4H-carborundum, Ni atom occupying a Si lattice site, 4H polytype, charge -1, spin 3/2, on the hexagonal site of Si, about C3v symmetry, nucleus: C with 3 Si at 1.85 Å and 1 Ni at 1.98 Å, 1.98 Å from the atom with the most spin, mean of 3 alike | DD-PBE0 on HSE06 geometries | A_iso(¹³C): 14.2 MHz | axial component b of the carbon-13 hyperfine tensor (A∥ = a + 2b): 6.09 MHz | spin-up minus spin-down electron count in the atom's Voronoi cell: 0.222 electrons
cubic diamond (carbon), substitutional As, charge 0, spin 1/2, about C3v symmetry, nucleus: C with 4 C at 1.54 Å, 6.13 Å from the atom with the most spin | DD-PBE0 on HSE06 geometries (remark: the cell is far too small for this state) | A_iso(¹³C): 24.5 MHz | axial component b of the carbon-13 hyperfine tensor (A∥ = a + 2b): 0.02 MHz | spin-up minus spin-down electron count in the atom's Voronoi cell: 0.004 electrons